Computed values

We ran r²SCAN+D3(BJ) on Zr₃VS₃Se₅ (space group P3m1) (remark: doubtful: the average over energy may be far from the value at the Fermi level itself, and can even change the other way) and found that its density of states within about 0.4 eV of the Fermi level is 0.329 states/eV per atom.
We ran PBEsol on Gd₄MnFe₃Si₄ (space group I4̄2m) and found that its density of states within about 0.4 eV of the Fermi level is 0.988 states/eV per atom, its spin polarisation near the Fermi level is -14.56 % and its largest spin moment on one atom is 6.864 μB.
We ran HSE06 on Ta₄ReTe₁₀ (space group Cm) ((001) in-plane biaxial strain of +2%, no out-of-plane cell relaxation) and found that its density of states within about 0.4 eV of the Fermi level is 0.357 states/eV per atom.
We ran LDA on vanadium dioxide (space group Pa3̄) and found that its density of states within about 0.4 eV of the Fermi level is 0.669 states/eV per atom, its spin polarisation near the Fermi level is 93.95 % and its largest spin moment on one atom is 1.076 μB.
We ran BEEF-vdW on Magnéli phase Ti₉O₁₇ ((010)-plane biaxial strain: -1%) and found that its density of states within about 0.4 eV of the Fermi level is 0.526 states/eV per atom.
We ran r2SCAN on HfMn3Ga8 (space group P3m1) (at 6 GPa) and found that its density of states within about 0.4 eV of the Fermi level is 0.378 states/eV per atom, its spin polarisation near the Fermi level is -6.61 % and its largest spin moment on one atom is 3.827 μB.
When Fe₂Pt₅Zn (space group I4/mmm) (ISPIN = 1) is calculated with r2SCAN, the density of states within about 0.4 eV of the Fermi level is 1.210 states/eV per atom and the energy relative to the ferromagnetic start is 1478 meV per Fe atom.
We ran GAM on dimolybdenum carbide (space group Pnma) and found that its density of states within about 0.4 eV of the Fermi level is 0.540 states/eV per atom.
When MnPt₉Au₂ (space group P4/mmm) is calculated with r2SCAN, the density of states within about 0.4 eV of the Fermi level is 0.808 states/eV per atom, the spin polarisation near the Fermi level is 2.59 % and the largest spin moment on one atom is 4.123 μB.
When BaSr₂CaMg₄Co₄Ge₈ (space group I4/mmm) is calculated with HSEsol, the density of states within about 0.4 eV of the Fermi level is 0.406 states/eV per atom.
When Ba₃Ag₃Cd₂InGe₆ (space group F222) (sheared by +1.12% between the [010] and [100] axes) is calculated with PBEsol, the density of states within about 0.4 eV of the Fermi level is 0.267 states/eV per atom, the energy relative to the unstrained cell is 0.392 meV/atom and the shear stress is 0.482 GPa.
When Sc₃HfCo₄ (space group Pmmm) (collinear AFM, moments changing sign from one (100) plane to the next) is calculated with r2SCAN, the density of states within about 0.4 eV of the Fermi level is 0.441 states/eV per atom and the largest spin moment on one atom is 1.059 μB.